Crystal & Case & Theory & Average F–Zn bond length over 3 bonds to the defect F [angstrom] & net spin magnetic moment [μB] \\
\hline
wurtzite ZnO & copper–fluorine defect pair (Cu$_{\mathrm{Zn}}$–F$_{\mathrm{O}}$), charge state +1, Cs symmetry & r2SCAN & 2.093 & 1 \\